Compound & Space group & System & measured & Functional & Remark & Result \\
\hline
Zn₄TeSSe₂ & P222₁ & 2/2 SL & - & DFT (PBEsol) & - & directionally averaged hole effective mass (harmonic mean) 0.240 m0 \\
HgCN2 & R-3m & - & - & DFT (LDA) & - & directionally averaged hole effective mass (harmonic mean) 0.639 m0 \\
Cd4SeTe3 & P3m1 & - & - & DFT (PBEsol) & - & directionally averaged hole effective mass (harmonic mean) 0.137 m0 \\
KCsCAs₂ & C2/m & 2/2 SL & - & DFT (LDA) & - & directionally averaged hole effective mass (harmonic mean) 1.049 m0 \\
ZrO2 & P42/nmc & - & - & DFT (r2SCAN) & doubtful & directionally averaged hole effective mass (harmonic mean) 1.519 m0 \\
SnPb₃SeSTe₂ & Pm & 2/2 SL & - & DFT (r2SCAN) & doubtful & directionally averaged hole effective mass (harmonic mean) 0.194 m0 \\
Ca2Sn4Se3S3 & P2/m & 1 + 1 superlattice & - & DFT (LDA) & doubtful: the gap is so narrow that the bands may be inverted & directionally averaged hole effective mass (harmonic mean) 0.127 m0 \\
chalcopyrite cadmium silicon arsenide & - & - & - & mBJ & - & directionally averaged hole effective mass (harmonic mean) 0.234 m0 \\
YbNaSe₂ & P6₃/mmc & - & - & revTPSS & - & directionally averaged hole effective mass (harmonic mean) 0.437 m0 \\
SnPb₃S₂Te₂ & Cm & - & - & DFT (PBEsol) & doubtful & directionally averaged hole effective mass (harmonic mean) 0.123 m0 \\
indium monoselenide (InSe) & Pnnm & - & InSe (γ, R3m): hole mass = 0.17 m_e (along c, photoluminescence) & DFT (r2SCAN) & - & directionally averaged hole effective mass (harmonic mean) 0.488 m0; median optical excitation energy 3.816 eV \\
BiMgBaH & P4/nmm & - & - & GLLB-SC & - & directionally averaged hole effective mass (harmonic mean) 0.362 m0 \\
ZnMgC & F4̄3m & 1/1 SL & - & DFT (LDA) & - & directionally averaged hole effective mass (harmonic mean) 0.245 m0; Voigt–Reuss–Hill shear modulus 86.95 GPa; E_Hill 213.7 GPa; maximum phonon frequency at Γ (simulation cell) 443.6 cm^-1; Poisson's ratio νH in the Hill approximation 0.229; polycrystalline longitudinal sound velocity 7.110 km/s \\
CaSrRb₂AsP & Pmm2 & 1/1 SL & - & DFT (PBEsol) & - & directionally averaged hole effective mass (harmonic mean) 0.902 m0; Voigt–Reuss–Hill shear modulus 9.63 GPa; E_Hill 25.16 GPa; maximum phonon frequency at Γ (simulation cell) 226.6 cm^-1; Poisson's ratio νH in the Hill approximation 0.307; polycrystalline longitudinal sound velocity 3.293 km/s \\
BaCsSb & P4/nmm & - & - & hybrid DFT (HSE06) & doubtful & directionally averaged hole effective mass (harmonic mean) 1.031 m0 \\
Al₂AgCuO₄ & R3̄m & 2/2 SL & - & BLYP & doubtful & directionally averaged hole effective mass (harmonic mean) 4.677 m0 \\
MgZnSe2 & P-421m & 2 + 2 superlattice & - & GLLB-SC & - & directionally averaged hole effective mass (harmonic mean) 0.693 m0 \\
AcHClI & R3m & - & - & r²SCAN+D3(BJ) & - & directionally averaged hole effective mass (harmonic mean) 1.750 m0 \\
SrBaO₄ & P1̄ & 2/2 SL & - & AM05 & doubtful & directionally averaged hole effective mass (harmonic mean) 3.889 m0 \\
Zn2SiGeP2Sb2 & P1 & 1 + 1 superlattice & - & DFT (PBEsol) & - & directionally averaged hole effective mass (harmonic mean) 0.154 m0 \\
Ac₂H₂ClFI₂ & R3m & 1/1 SL & - & r²SCAN+D3(BJ) & - & directionally averaged hole effective mass (harmonic mean) 1.816 m0 \\
Y₂CS & R3m & - & - & DFT (r2SCAN) & - & directionally averaged hole effective mass (harmonic mean) 0.444 m0 \\
BaHOCl & P6₃mc & - & - & DFT (PBEsol) & doubtful & directionally averaged hole effective mass (harmonic mean) 3.347 m0 \\
MgCaCs₂Sb₂ & P4̄m2 & - & - & DFT (r2SCAN) & - & directionally averaged hole effective mass (harmonic mean) 0.881 m0; Voigt–Reuss–Hill shear modulus 10.35 GPa; E_Hill 26.34 GPa; stiffness matrix element C11 40.87 GPa; stiffness matrix element C12 9.30 GPa; stiffness matrix element C13 11.95 GPa \\
SrAsH & R3m & - & - & DFT (PBEsol) & - & directionally averaged hole effective mass (harmonic mean) 0.229 m0; Voigt–Reuss–Hill shear modulus 22.02 GPa; E_Hill 55.14 GPa; stiffness matrix element C11 68.65 GPa; stiffness matrix element C12 24.36 GPa; stiffness matrix element C13 23.08 GPa \\
CdZn5S6 & R3 & - & - & DFT (LDA) & - & directionally averaged hole effective mass (harmonic mean) 0.415 m0 \\
RbKBr₂F₂ & Cmme & 2/2 SL & - & DFT (PBEsol) & doubtful & directionally averaged hole effective mass (harmonic mean) 2.106 m0 \\
Al2Ga2Se3STe2 & Pm & 2 + 2 superlattice & - & DFT (PBEsol) & - & directionally averaged hole effective mass (harmonic mean) 0.467 m0 \\
Ba2H2O2BrCl & P3m1 & 1 + 1 superlattice & - & r²SCAN+D3(BJ) & doubtful & directionally averaged hole effective mass (harmonic mean) 4.368 m0 \\
ScHBr2 & P63/mmc & - & - & rev-vdW-DF2 & - & directionally averaged hole effective mass (harmonic mean) 1.343 m0 \\
LaBrClI & P1̄ & 2/2 SL & - & DFT (r2SCAN) & - & directionally averaged hole effective mass (harmonic mean) 1.278 m0 \\
delafossite silver aluminate & R3̄m & - & - & hybrid DFT (HSE06) & doubtful & directionally averaged hole effective mass (harmonic mean) 1.103 m0 \\